DFT (LDA) gives the (10-10) Ca3PtAl3Sn2 surface (space group P-62m, No. 189) (6.3 Å film) a work function of 3.7 eV.

DFT-PBEsol predicts that the (100) surface of NbPt3 (space group Pmmn) (4.6 Å film) has a work function of 5.3 eV.

DFT (LDA) predicts that SnGeSTe (space group Pm) has a hole mass (harmonic mean over directions) of 0.248 m_e.

DFT-PBEsol gives a Zn atom occupying an Au lattice site (Zn_Au) in CaPd2Au4 (space group I4/mmm, No. 139) (1 in 16) a substitution energy of -0.4 eV.

DFT-r2SCAN gives a slab cut parallel to the (10-10) plane of Y3NiIn5 (about 13 Å thick (on the ordered crystal's own axes), with Ga for the outermost In) a work function of 3.6 eV.

DFT-HSE06 gives a Si atom occupying a Sn lattice site (Si_Sn) (site 1 of 3) in MgMn6Sn6 (space group P6/mmm, No. 191) (16.7% Si) a density of states within about 0.4 eV of the Fermi level of 0.404 states/eV per atom, a spin polarisation near the Fermi level of -33.24 % and a largest spin moment on one atom of 3.518 μB.

DFT (LDA) predicts that a Cd atom occupying a Tl lattice site (Cd_Tl) (site 1 of 2) in Tl6SBr4 (space group P4/mnc, No. 128) (1 in 24) (remark: doubtful) has a net spin moment of the cell of 0.000 μB and a largest spin moment on one atom of 0.000 μB.

DFT-r2SCAN gives the (100) surface of BaGa2Si2 (space group Cmcm) (8.5 Å film) a mean distance to the nearest neighbour of 2.603 Å, a distance between the film's outermost nuclei of 6.725 Å and a shortest distance between two atoms of 2.371 Å.